Computed values

Ga5P4As(100) surface (Imm2, no. 44), 7.9 Å film
functional: HSE06@PBE
calculated smallest direct gap: 1.910 eV
lab value: GaP0.8As0.2 (alloy, F-43m): smallest direct gap = 2.44 eV (polycrystal, 1e+17 carriers per cm³, 300 K, electroreflectance)

HfNi, (001) film, about 8 Å thick, with Zr for the outermost Hf
functional: optB88-vdW
work function: 4.2 eV

NaHS, (100) film, about 11 Å thick (on the ordered crystal's own axes), with Ag for the outermost Na
functional: HSE06@PBE
ionization potential: 6.5 eV

Ti3CN2(10-10) surface (P-3m1, no. 164), 7.8 Å film
functional: PBEsol
mean distance to the nearest neighbour: 1.972 Å
distance between the film's outermost nuclei: 6.548 Å
shortest distance between two atoms: 1.886 Å

C40 molybdenum disilicide(0001) surface, 6.6 Å film
functional: PBEsol
work function: 4.2 eV
lab value: MoSi2 (I4/mmm): work function = 4.73 eV

MgZnO2 (P4/mmm)
functional: HSE06
remark: doubtful: it includes the strain energy of another functional's geometry
energy of mixing from MgO and ZnO in the Fm-3m structure: -4.437 meV/atom

MgHgZn2S4 (P3m1, no. 156)
functional: PET-OMat-S (machine-learned potential)
lowest optical phonon at the zone centre (negative if imaginary): 30.37 cm⁻¹

HfTiSi4(010) surface (Amm2, no. 38), 5.4 Å film
functional: PBEsol
density of states within about 0.2 eV of the Fermi level: 0.776 states/eV per atom